Computed values

Compound, Space group, Method, Net magnetic moment [μB/atom]
monoclinic Bi₇AuGe₈Te₂₀, Cm, r2SCAN+rVV10, 0.00
tetragonal ordered MgTe₀.₅S₀.₅, I-42d, r2SCAN+rVV10, 0.00
tetragonal Ba₂₄Mn₇SiO₄₀, I-4m2, r2SCAN+U, 0.04
monoclinic In₃₁PTe₃₂S₁₆, Cm, HSEsol, 0.00
hexagonal ordered Sc₁.₅Ga₀.₅N, P6₃/mmc, r2SCAN+rVV10, 0.00
orthorhombic La₅IrAu₂, Pbam, r2SCAN+rVV10, 0.00
In3CrO6, Ia-3, r2SCAN+U+rVV10, 0.00
tetragonal Y₄Ga₂N, I4/mmm, DFT-PBEsol, 0.00
tetragonal Mg₇Hg₈SnSi₁₆As₃₂, I-4, r2SCANh, 0.00
KLiZnP2O7, P21/c, DFT-r2SCAN, 0.00
hexagonal Mn₂Mo₃O₈, P6₃mc, DFT-HSE06, 0.00
ScSb7(PO4)8, Cm, rev-vdW-DF2, 0.00